Simulation summary

Q: What does DFT-PBEsol give for Sn4As3S (space group Cmmm)?
A: The atomic volume is 23.3 Å^3/atom.

Q: What does DFT (r2SCAN) give for the (100) surface of Ba2CoB2O6 (space group C2/m) (4.2 Å film) (remark: not the ground state)?
A: The maximum local spin moment is 2.586 Bohr magnetons.